Computed values

Compound  Symmetry  Theory  Remark  Result  measured
SrY2Se4 (strontium yttrium selenide)  No. 62  r2SCAN+rVV10  -  ρ 5.01 g/cc; energy relative to the most stable decomposition products -34 meV per atom; cohesion energy 5.34 eV atom⁻¹  density 5 g/cm³ (CaFe2O4 type, X-ray density)
CsRb2LuTe3 (cesium rubidium lutetium telluride)  No. 12  HSEsol  -  computed direct gap Eg^dir 2.98 eV; computed band gap with SOC 2.79 eV; ρ 4.23 g/cc; energy relative to the most stable decomposition products 57 meV per atom  -
MgCd4S5 (magnesium cadmium sulfide)  No. 82  AMSET without the carriers' screening of phonons (r2SCAN's bands fitted to HSE06's, with spin-orbit coupling)  -  Fröhlich scattering fraction for holes in the impurity-free crystal at 900 K 92 %; AMSET p-type PF_best/PF_worst at 900 K and the optimal doping for the best axis 1.1; (S²σ)_max for hole doping along the highest-PF axis (AMSET, T = 900 K) 14.2 μW/(cm K²); AMSET electrical conductivity at 900 K for a hole concentration of 10¹⁹ cm⁻³ 5 S/cm; hole drift mobility μ computed using AMSET at a carrier density of 10¹⁹ cm⁻³ and 900 K 3 cm²/Vs  -
low-temperature Mn4Al11(10-2) slab  -  r2SCAN  -  specific surface energy 1.5 J/m²  -
K2PdAs2 (potassium palladium arsenide)  No. 63  Boltzmann equation in r2SCAN  -  wave-like tunneling fraction of the lattice thermal conductivity at 300 K from the Boltzmann transport equation with r2SCAN 12.98 %; max-to-min anisotropy ratio of the phonon thermal conductivity at 300 K from r²SCAN BTE calculations 1.46; lattice thermal conductivity along the least conductive direction at 300 K (BTE, r2SCAN) 0.69 W m-1 K-1; mean ratio of phonon line width to phonon frequency at 300 K (DFT-BTE, r2SCAN) 4.89 %; avg. lattice thermal conductivity (LTC) at 300 K with the r2SCAN meta-GGA 0.791 W m-1 K-1  -
Hf6PtC4 (hafnium platinum carbide)  No. 63  r2SCAN  -  net magnetization 0.0 μB/atom  -
Nb3Se4 (niobium selenide)  No. 176  G0W0@r2SCAN  -  τe at 2 eV (G₀W₀) 6.0 fs; hot-electron inelastic mean free path at 2 eV calculated with G0W0 1.0 nm; hot-electron inelastic mean free path at 5 eV calculated with G0W0 0.4 nm; τh at 2 eV (G₀W₀) 5.2 fs; hole λ_inel (2 eV, G₀W₀) 1.3 nm  -
Co2GaAl intermetallic  No. 123  r2SCAN+DMFT at 600 K with a fixed double counting, paramagnetic, with an assumed rate for phonons  with mostly assumed scattering  DMFT resistivity at 600 K 45 uOhm cm; S (DMFT, 600 K) 11.6 μV/K  -